Within r²SCAN-D4/SMD//B3LYP-D4, Si–Ge bond cleavage in SiH₂(GeH₃)-GeH₃ (a cluster model of SiGe) by HF₂⁻ in aqueous solution (extra explicit waters: 6, etchant: 1 M, mechanism: associative) (remark: this method missed its lab check; in ωB97M-V/SMD it lies below a neighboring minimum, so is no barrier from that side) is found to have a Gibbs energy of the fourth transition state relative to the separated reactants (H transfer, 25 °C) of 64.8 kJ/mol.
Within ωB97M-V/SMD//B3LYP-D4, H₃PO₄-induced Si–O scission of SiF₃-OSi(NH₂)₃ (SiON cluster model) in water (extra explicit waters: 3, etchant: 1 M, mechanism: associative) (remark: this method missed its lab check) is found to have a Gibbs energy of the fourth transition state relative to the separated reactants (H transfer, 25 °C) of -10.4 kJ/mol, a Gibbs energy of the fourth intermediate relative to the separated reactants (adduct, 25 °C) of -16.0 kJ/mol, a Gibbs energy of the fifth transition state relative to the separated reactants (Si-O breaks, 25 °C) of -9.2 kJ/mol and a Gibbs energy of the product complex relative to the separated reactants (25 °C) of -22.7 kJ/mol.